Calculations on MgAg2HfSe4 [I-4] with BEEF-vdW yield a formation energy per atom of -0.77 eV atom⁻¹.